formula	symmetry	case	theory	result
Ra2GeO4	I4/mmm	-	r2SCAN+D3(BJ)	m_h* (harmonic average over directions) 1.432 m_0
hexagonal MoHf₅N₆	P6̄m2	neutral missing N atom (site 2 of 3), 48-atom host supercell	DFT (PBEsol)	N(E) within ~0.4 eV of E_F 0.403 states/eV per atom
Tl4InI5	Immm	(010) surface, 3.4 Å film	r2SCAN+rVV10	surface energy γ 0.20 J/m²
(101) tetragonal Cs₂TeI₄ surface	I4/mmm	6.4 Å thick layer	hybrid DFT (HSE06)	VBM depth below vacuum 5.58 eV